The point defect Pb_Ag in silver indium tin telluride (Ag₂InSnTe₄) in I4̄2m (1 in every 8 substituted) was studied in DFT-r2SCAN, where its average DOS within approximately ±0.4 eV of the Fermi level equals 0.272 states/eV per atom.
Within SOGGA11, Pb4Sn4Te5Se3 in Cm (remark: doubtful) is found to have a directionally averaged hole effective mass (harmonic mean) of 0.226 m_0.